Simulation summary

Ag3KNb4O12 [Pm]
functional: r²SCAN
net magnetization: 0.00 Bohr magnetons per atom

Br3GeIn [R3c]
functional: r2SCAN+rVV10
net magnetization: 0.00 Bohr magnetons per atom

Si3As2O9 [I-43m]
functional: r2SCAN+rVV10
net magnetization: 0.00 Bohr magnetons per atom

I3Mg3Sb [Pm-3m]
functional: r2SCAN+rVV10
net magnetization: 0.00 Bohr magnetons per atom

HgMg3Sr [P4/nmm]
functional: GGA-PBEsol
net magnetization: 0.00 Bohr magnetons per atom

P3Sn4 [R-3m]
functional: r2SCAN+rVV10
net magnetization: 0.00 Bohr magnetons per atom

Tl2SrSb2Se5 [R3m]
functional: r²SCAN
net magnetization: 0.00 Bohr magnetons per atom

BrH4N phase III
functional: r2SCAN+rVV10
net magnetization: 0.00 Bohr magnetons per atom